With rev-vdW-DF2, we obtain for Cr2PCl [#160] a formation energy of 0.07 eV/atom.
With PET-MAD-S 1.6 (machine-learned potential), we obtain for In4PAs2Sb [#6] (remark: without LO-TO splitting) a highest zone-center phonon frequency of 297 cm-1.
With DFT-r2SCAN, we obtain for GeSi2O6 [#21] ([100] axis strained uniaxially by +1%) (remark: doubtful) a hole mass (harmonic mean over directions) of 2.779 m_e.
Experiment gives VO2 (P42/mnm) a = 4.53, c = 2.869 Å (VO2 (R), rutile, polycrystal) and a density of 4.65 g/cm³ (tetragonal, theoretical density). Calculations on rutile VO2 with DFT-PBEsol yield a lattice constant a of 4.540 Å, a lattice constant c of 2.806 Å, a density of 4.762 g/cm³, a mean distance to the nearest neighbour of 1.907 Å, a shortest distance from O to its first shell of neighbours of 1.907 Å and a longest distance from O to its first shell of neighbours of 1.919 Å.
Calculations on PbGe11 [#156] with DFT-PBE yield a density of states within about 0.4 eV of the Fermi level of 0.125 states/eV per atom.
With PBE+U, we obtain for LaCr4Cu3O12 [#71] a calculated gap between filled and empty bands at the mesh's k-points, which can be wider than the band gap (0 if under 0.1 eV) of 0.44 eV.
With r2SCAN+rVV10, we obtain for cubic CsGeI3 [#221] (remark: doubtful: it includes the strain energy of another functional's geometry) an energy relative to the P4/mbm structure of 10.08 meV/atom.
Calculations on CsCdClI2 [#47] ((010)-plane biaxial strain: -0.5%) with PET-MAD-S 1.6 (machine-learned potential) yield a volume of 37.1 Å³/atom.
With optB86b-vdW, we obtain for GaPb [#166] (remark: doubtful: it includes the strain energy of another functional's geometry) a formation energy of 0.10 eV/atom.
Calculations on Ga4B3P7 [Cm] (-1.5% uniaxial strain along [001]) with HSE06@PBE yield a calculated smallest direct gap of 1.464 eV.
Calculations on MgZnO2 [#160] ((0001)-plane biaxial strain: +3%) with DFT-PBE yield a volume of 12.8 Å³/atom.
Calculations on MgH4ZnO4 [P2/m] (+1.2% biaxial strain in the (100) plane) with PBE+D4 yield a calculated band gap of 2.87 eV.